Calculated properties

HSE06 predicts that the C_N defect in AlN (charge +1, spin 1, about C1 symmetry) (remark: such values missed their lab check; not corrected for spin contamination; values under 150 MHz may be the supercell's) has a zero-field splitting D (spin-spin part only) of 15548 MHz and a size of the zero-field splitting E (spin-spin part only) of 76 MHz.
PBEsol on HSE06 geometries predicts that the Al_Si–V_Si center in Si (charge -1, spin 1, about D3d symmetry) (remark: such values missed their lab check; the ground state is unsure; not corrected for spin contamination; values under 150 MHz may be the supercell's) has a zero-field splitting D (spin-spin part only) of 124 MHz and a size of the zero-field splitting E (spin-spin part only) of 0.00 MHz.
PBEsol on HSE06 geometries predicts that the V_In defect in InP (charge -1, spin 1, about C2v symmetry) (remark: such values missed their lab check; a lower, rearranged state exists; the ground state is unsure; not corrected for spin contamination; values under 150 MHz may be the supercell's) has a zero-field splitting D (spin-spin part only) of -640 MHz and a size of the zero-field splitting E (spin-spin part only) of 132 MHz.
PBEsol on HSE06 geometries gives the Mg_Si–N_O center in alpha-quartz SiO₂ (space group P3₂21) (charge +1, spin 1, about C1 symmetry) (remark: such values missed their lab check; not corrected for spin contamination) a zero-field splitting D (spin-spin part only) of 33377 MHz and a size of the zero-field splitting E (spin-spin part only) of 304 MHz.
HSE06 gives the N_O defect in MgO (charge +1, spin 1, about D3d symmetry) (remark: such values missed their lab check; not corrected for spin contamination) a zero-field splitting D (spin-spin part only) of 37561 MHz and a size of the zero-field splitting E (spin-spin part only) of 0.00 MHz.
r2SCAN on HSE06 geometries gives the C_Si–V_Si center in 4H-SiC (4H polytype, charge -2, spin 1, on the hexagonal site of Si and the quasi-cubic site of Si, about C1 symmetry) (remark: such values missed their lab check; not corrected for spin contamination; D's sign means little) a zero-field splitting D (spin-spin part only) of 2577 MHz and a size of the zero-field splitting E (spin-spin part only) of 845 MHz.
r2SCAN on HSE06 geometries predicts that the N_O–N_O center in monoclinic HfO₂ (charge +2, spin 1, on the O site with 3 Hf at a mean 2.08 Å and the O site with 3 Hf at a mean 2.08 Å, about C1 symmetry) (remark: such values missed their lab check; not corrected for spin contamination; values under 150 MHz may be the supercell's) has a zero-field splitting D (spin-spin part only) of 18485 MHz and a size of the zero-field splitting E (spin-spin part only) of 88 MHz.
DD-PBE0 on HSE06 geometries gives the F_C defect in diamond (C) (charge 0, spin 3/2, about C3v symmetry) (remark: such values missed their lab check; a state with opposed spins is lower; not HSE06's ground state; not corrected for spin contamination) a zero-field splitting D (spin-spin part only) of 2210 MHz and a size of the zero-field splitting E (spin-spin part only) of 0.00 MHz.
PBEsol on HSE06 geometries gives B on Ga's site next to interstitial N in wurtzite GaN (space group P63mc) (charge +1, spin 1, about Cs symmetry) (remark: such values missed their lab check; not corrected for spin contamination) a zero-field splitting D (spin-spin part only) of 13406 MHz and a size of the zero-field splitting E (spin-spin part only) of 183 MHz.
r2SCAN on HSE06 geometries gives the V_Ga defect in GaP (charge 0, spin 3/2, about Td symmetry) (remark: such values missed their lab check; not corrected for spin contamination; values under 150 MHz may be the supercell's) a zero-field splitting D (spin-spin part only) of 0.00 MHz and a size of the zero-field splitting E (spin-spin part only) of 0.00 MHz.
PBEsol on HSE06 geometries gives the V_B–V_N center in cubic BN (charge +2, spin 1, about C3v symmetry) (remark: such values missed their lab check; not corrected for spin contamination) a zero-field splitting D (spin-spin part only) of 3346 MHz and a size of the zero-field splitting E (spin-spin part only) of 0.00 MHz.
HSE06 predicts that N on O's site in rutile SnO2 (space group P42/mnm) (charge +3, spin 1, about C1 symmetry) (remark: such values missed their lab check; this charge is never the stable one; not corrected for spin contamination) has a zero-field splitting D (spin-spin part only) of 33319 MHz and a size of the zero-field splitting E (spin-spin part only) of 451 MHz.